Computed values

compound; symmetry; functional; net magnetic moment μ [μ_B/atom]
wurtzite mercury(II) sulfide; -; r2SCAN meta-GGA; 0.00
orthorhombic BBrEu2N2; Pnnm; r2SCAN meta-GGA; 2.33
Ba3Pd2Bi12; I4/mmm; DFT (PBE); 0.00
β-iron tetraphosphide; -; DFT (PBE); 0.00
tetragonal Br2Cu3O4Sr2; I4/mmm; DFT (PBE); 0.00
orthorhombic K2O2Pd; Immm; HSE06 hybrid DFT; 0.00
triclinic Fe3O6V; P-1; DFT (PBEsol); 0.41
LaGdSc2O6; Pmn21; DFT (PBE); 0.70
skutterudite BaFe4Sb12; -; r2SCAN meta-GGA; 0.00
monoclinic (H3O)Cl·H2O; P21; r2SCAN+rVV10; 0.00
K2Mn2(SO4)3; P212121; r2SCAN+U; 0.00
tetragonal Br2FFe; P42/mmc; r2SCAN+rVV10; 0.00
tetragonal Fe3Mn4S8; I-4m2; r2SCAN+rVV10; 0.40
orthorhombic Ca3La3Sb4; Amm2; r2SCAN meta-GGA; 0.12
orthorhombic Na2Ni3S4; Fmmm; r2SCAN meta-GGA; 0.00
monoclinic BiP2S6Tl; P21; r2SCAN+rVV10; 0.00